compound & system & functional & remark & Fermi level above the amorphous Si$_3$N$_4$ VBM at which charge states +1 and 0 have equal formation energy [eV] \\
\hline
N vacancy near the interface, SiO$_2$ on Si$_3$N$_4$ & layer: amorphous Si$_3$N$_4$, distance from interface 2: 6.2 Å, bonded atoms: 3 Si & r2SCAN & one site in one model; a nearby site is lower; a lower state of another sort isn't counted; the same calculation in HSE06 missed its lab check & 1.04 \\